First-principles data

crystal  system  functional  remark  result
an O vacancy with added H near the interface of HfO2 on Ge(001)  0.4 Å into the amorphous HfO2 from interface 1, the upper (001) face of Ge against HfO2  DFT-HSE06  one site in one model; includes a wider rearrangement of the stack; not checked against measurements  detachment energy of hydrogen as a free atom, with the charge state staying at 0 2.10 eV; binding energy relative to an isolated H atom with the Fermi level at the Ge valence band maximum (positive = bound) 4.02 eV
Si dangling bond (backed by three O) with added H near the interface of SiO2 on Si(001) under 1.5% biaxial compression  z = 3.3 Å into amorphous SiO2, with z = 0 at interface 2  DFT-HSE06  one site in one model; a lower structure may be missing; this method missed its lab check  detachment energy of hydrogen as a free atom, with the charge state staying at 0 4.23 eV; binding energy relative to an isolated H atom with the Fermi level at the Si valence band maximum (positive = bound) 4.23 eV; H detachment energy to a free atom (electron chemical potential at Si midgap, positive if bound) 4.23 eV; binding energy referenced to a single H atom in vacuum (n-type limit with EF at the Si CBM, positive for exothermic binding) 4.23 eV